r2SCAN+rVV10//rev-vdW-DF2 gives solid In(C13H30N3S)(Me)2 (C13H30N3S has SMILES CC(C)(C)N=S(C)(=NC(C)(C)C)[N-]C(C)(C)C) (hypothetical molecular crystal built by substitution in the Al analogue's structure, P21/c, 8 f.u. in the primitive cell, crystallographic disorder replaced by an ordered arrangement) (remark: the same calculation in rev-vdW-DF2 missed its lab check on differences between like compounds; the real compound may be bridged, and far less volatile) a static sublimation energy (no vibrations) of 113.8 kJ/mol and a sublimation enthalpy at 298 K (estimated as the static energy minus 2RT) of 108.8 kJ/mol.
r2SCAN+rVV10//rev-vdW-DF2 gives solid Cu(tmeda)(C6F12O3) (C6F12O3 has SMILES [O-]C(OC([O-])(C(F)(F)F)C(F)(F)F)(C(F)(F)F)C(F)(F)F) (molecular crystal, space group P1, 2 formula units per primitive cell) (remark: the same calculation in rev-vdW-DF2 missed its lab check on differences between like compounds) a static sublimation energy (no vibrations) of 164.8 kJ/mol and a sublimation enthalpy at 298 K (estimated as the static energy minus 2RT) of 159.8 kJ/mol.
r2SCAN+rVV10//rev-vdW-DF2 gives solid Ru(C10H16)(cod) (C10H16 has SMILES C=C[CH-]CCC(C)=C([CH2-])C) (molecular crystal, orthorhombic, Pbca, Z = 8) (remark: the same calculation in rev-vdW-DF2 missed its lab check on differences between like compounds) a static sublimation energy (no vibrations) of 124.9 kJ/mol and a sublimation enthalpy at 298 K (estimated as the static energy minus 2RT) of 120.0 kJ/mol.
r2SCAN-D4//rev-vdW-DF2 gives solid Os(C9H12)(C6H10)(CO) (C9H12 has SMILES C1=CC2CC=CC(C1)C2, C6H10 has SMILES C=C(C)C(=C)C) (molecular crystal, SG P-1, 2 f.u./primitive cell, hypothetical packing modeled on the Ru analog) (remark: the same calculation in rev-vdW-DF2 missed its lab check on differences between like compounds) a static sublimation energy (no vibrations) of 100.2 kJ/mol, a sublimation enthalpy at 298 K of 96.1 kJ/mol and a D4 dispersion part of the static sublimation energy of 69.5 kJ/mol.
r2SCAN-D4//rev-vdW-DF2 predicts that solid Hf(C8H16NO)4 (C8H16NO has SMILES CC(C)N=C([O-])C(C)(C)C) (molecular crystal, space group Cc, 2 formula units per primitive cell, hypothetical packing copied from the Zr analogue) (remark: the same calculation in rev-vdW-DF2 missed its lab check on differences between like compounds) has a static sublimation energy (no vibrations) of 135.3 kJ/mol, a sublimation enthalpy at 298 K of 131.8 kJ/mol and a D4 dispersion part of the static sublimation energy of 104.3 kJ/mol.
rev-vdW-DF2 gives solid Ru(C11H19Si)2 (C11H19Si has SMILES CC1(C)C=C[C-]([Si](C)(C)C)C=C1) (molecular crystal, space group P21/c, 8 formula units per primitive cell, hypothetical packing copied from the Fe analogue) (remark: this method missed its lab check on differences between like compounds; this functional's sublimation energies depend on the pseudopotentials) a static sublimation energy (no vibrations) of 118.2 kJ/mol, a sublimation enthalpy at 298 K (estimated as the static energy minus 2RT) of 113.3 kJ/mol, an energy to separate the crystal into unrelaxed molecules of 129.8 kJ/mol and an energy change of a free molecule on relaxing from its shape in the crystal of -11.5 kJ/mol.
r2SCAN-D4//rev-vdW-DF2 gives solid Cr(C11H12O)(CO)3 (C11H12O has SMILES C=C(C)C1Cc2ccccc2O1) (molecular crystal, space group P43212, 8 formula units per primitive cell) (remark: the same calculation in rev-vdW-DF2 missed its lab check on differences between like compounds) a static sublimation energy (no vibrations) of 117.4 kJ/mol, a sublimation enthalpy at 298 K (estimated as the static energy minus 2RT) of 112.5 kJ/mol and a D4 dispersion part of the static sublimation energy of 65.4 kJ/mol.
PBE0-D4//rev-vdW-DF2 gives solid La(C5H4SiMe3)3 (C5H4SiMe3 has SMILES C[Si](C)(C)c1cc[cH-]c1) (molecular crystal, orthorhombic, Pbca, Z = 8) (remark: the same calculation in rev-vdW-DF2 missed its lab check on differences between like compounds) a static sublimation energy (no vibrations) of 132.1 kJ/mol, a sublimation enthalpy at 298 K (estimated as the static energy minus 2RT) of 127.1 kJ/mol and a D4 dispersion part of the static sublimation energy of 151.1 kJ/mol.
r2SCAN-D4//rev-vdW-DF2 predicts that BiF5 sublimation as Bi2F10 vapor (2 formula units per gas molecule) (chain structure, space group I4/m, 1 formula unit per primitive cell) (remark: the same calculation in rev-vdW-DF2 missed its lab check on differences between like compounds; the crystal's bond lengths may be wrong, to judge by measurements) has a static sublimation energy (no vibrations) of 111.6 kJ/mol and a sublimation enthalpy at 298 K of 106.9 kJ/mol.
r2SCAN-D4//rev-vdW-DF2 gives solid Mn(hfac)2(H2O)2 (molecular crystal, space group C2/c, 2 formula units per primitive cell, an ordered model of a disordered crystal) (remark: the same calculation in rev-vdW-DF2 missed its lab check on differences between like compounds) a static sublimation energy (no vibrations) of 184.2 kJ/mol, a sublimation enthalpy at 298 K (estimated as the static energy minus 2RT) of 179.3 kJ/mol and a D4 dispersion part of the static sublimation energy of 63.6 kJ/mol.
r2SCAN-D4//rev-vdW-DF2 predicts that the sublimation Ag3(C5HF6N2)3(s) → Ag3(C5HF6N2)3(g) (C5HF6N2 has SMILES FC(F)(F)c1cc(C(F)(F)F)[n-]n1) (disordered molecular crystal modeled as ordered, space group P-1, 2 formula units in the primitive cell) (remark: the same calculation in rev-vdW-DF2 missed its lab check on differences between like compounds) has a static sublimation energy (no vibrations) of 184.4 kJ/mol, a sublimation enthalpy at 298 K of 179.3 kJ/mol and a D4 dispersion part of the static sublimation energy of 111.0 kJ/mol.